* TiNbC (space group P3m1), (11-20) surface, 6.1 Å film: r2SCAN meta-GGA surface energy 2.96 J/m2
* ordered TaW₀.₅Mo₀.₅ (space group #71): GGA-PBEsol density of states within about 0.2 eV of the Fermi level 0.695 states/eV per atom, mean Fermi velocity 5.998 10⁵ m/s, shear modulus (Hill average) 85.46 GPa, Young's modulus (Hill average) 230.5 GPa, Poisson's ratio (Hill average) 0.349, longitudinal speed of sound in a polycrystal 4.764 km/s
* Mg3ZnO4 (space group R-3m), F substituting for O (next to 3 Mg and 3 Zn), 1 in 16: HSEsol calculated widest gap near the Fermi level 3.811 eV, calculated gap between filled and empty levels 0.000 eV
* InPb, (010)-cut slab, film thickness ~10 Å, {110}-oriented with respect to the parent cubic axes, Mg in place of the outermost In: DFT-LDA (remark: doubtful) density of states within about 0.2 eV of the Fermi level 0.529 states/eV per atom
* Cd₂HgZn₂Se₃S₂ (space group #8): HSE06@PBE calculated band gap 1.23 eV
* CsAsF6 (space group R-3), (11-20) surface, 7.4 Å film: PET-OMAD-S (machine-learned potential) surface energy 0.06 J/m2
* BaSrMgWO₆ (space group #216): GW (G₀W₀@PBE) calculated band gap 4.39 eV
* ordered Si₀.₅Ge₀.₅ (space group #44), (110) surface, 10.3 Å layer with hydrogen surface passivation: DFT-LDA electron affinity 3.87 eV
* SnSb₂Te₄, Bi-for-Sn substitution (BiSn) in a sheet, in-plane biaxial strain ε = +1%, substitution fraction 1/4: HSE06 hybrid DFT work function 4.08 eV
* Mg2CdZnO4 (space group P3m1), (11-20) surface, 6.7 Å film: HSE06@PBE electron affinity 3.96 eV
* CoNiGeSi (space group #4), (001) surface, 9.1 Å slab: GGA-PBE (remark: doubtful: it includes the strain energy of another functional's geometry) surface energy 0.99 J/m2
* In₃PAsSb (space group #156), (112̄0) surface, 8.7 Å slab: HSEsol calculated band gap 1.51 eV